First-principles data

r²SCAN run on monoclinic ZrO2 (P21/c), Hf migration by the vacancy mechanism, path: the lowest for long-range travel along one line, on Zr's site, paired with a vacancy of Zr, charge -4 (remark: a rival form or path lies close; not checked against measurements) finished: lowest principal value of the saddle's elastic dipole less the ground state's orientation average (positive if it expands the crystal) = -16.5 eV, middle principal value of the saddle's elastic dipole less the ground state's orientation average (positive if it expands the crystal) = 0.6 eV, highest principal value of the saddle's elastic dipole less the ground state's orientation average (positive if it expands the crystal) = 4.7 eV